formula; space group; system; method; remark; result
Sr3V2O8 (100); C2; 13.1 Å film; DFT (r2SCAN); doubtful: it includes the strain energy of another functional's geometry; surface energy 0.78 J/m2
RuFeRhGa; F-43m; (110) surface, 8.4 Å film; DFT-PBEsol; -; E_vac − EF 4.82 eV